{"compound": "CdCu5As2S6Se2", "space_group": "P1", "system": "close pair", "method": "DFT-HSE06", "remark": "doubtful: it includes the strain energy of another functional's geometry", "pair interaction energy (negative = attractive) [eV]": -0.093}
{"compound": "WTiMo2Se7S", "space_group": "P1", "system": "far pair", "method": "PET-MAD-S 1.6 (machine-learned potential)", "remark": "doubtful: it includes the strain energy of another functional's geometry", "pair interaction energy (negative = attractive) [eV]": 0.064}
{"compound": "TaMo7Ga4C4", "space_group": "P-6m2", "system": "middle pair", "method": "PET-OMAD-S (machine-learned potential)", "pair interaction energy (negative = attractive) [eV]": -0.012}
{"compound": "Pd8Te7Cl", "space_group": "Cm", "system": "pair in the close arrangement", "method": "DFT-HSE06", "remark": "doubtful: it includes the strain energy of another functional's geometry", "pair interaction energy (negative = attractive) [eV]": -0.175}
{"compound": "Ru2Co2Cu4Al7Cd", "space_group": "I4mm", "system": "two widely spaced dopants", "method": "DFT-r2SCAN", "remark": "doubtful: the reference from which the result counts may be unsound", "pair interaction energy (negative = attractive) [eV]": -0.767}
{"compound": "Ir4Rh2Co2Al7Ga", "space_group": "C2/m", "system": "close pair", "method": "PET-OMAD-S (machine-learned potential)", "pair interaction energy (negative = attractive) [eV]": 0.000}
{"compound": "Ca2Sc2AlZn7", "space_group": "Cmm2", "system": "close pair", "method": "DFT-r2SCAN", "remark": "doubtful", "pair interaction energy (negative = attractive) [eV]": -0.001}
{"compound": "Mg7CoGe6O21", "space_group": "R-3", "system": "middle pair", "method": "r²SCAN+rVV10", "remark": "doubtful: it includes the strain energy of another functional's geometry", "pair interaction energy (negative = attractive) [eV]": -0.001}